Computed values

compound	case	theory	remark	mean energy of the second-lowest majority-spin Zr d level in the conduction band (above the valence band edge) [eV]	bottom of the second-lowest majority-spin Zr d level in the conduction band (above the valence band edge) [eV]	top of the second-lowest majority-spin Zr d level in the conduction band (above the valence band edge) [eV]	filling of the second-lowest majority-spin Zr d level in the conduction band [%]	share on Zr of the second-lowest majority-spin Zr d level in the conduction band [%]
GaN (P63mc) with Zr on 6.25% of the Ga sites (2.7×10²¹ cm⁻³)	periodic array of neutral dopants, at the undoped r2SCAN lattice, no spin-orbit coupling	LAK on r2SCAN geometries	not checked against measurements; dopant states pin the Fermi level, so the carrier count is an estimate	4.71	4.66	4.78	0.0	70